Calculated properties

- K$_{2}$Sc$_{2}$NpSe$_{6}$ (C2/m): r2SCAN+rVV10 modulus of the Np atomic spin moment with SO coupling 2.87 μ_B
- HfVCo$_{4}$ (F$\bar{4}$3m): DFT (r2SCAN) modulus of the V atomic spin moment with SO coupling 1.60 μ_B, modulus of the Co atomic spin moment with SO coupling 1.54 μ_B, net spin moment μ$_{S}$ from a spin-orbit calculation 7.15 μB per formula unit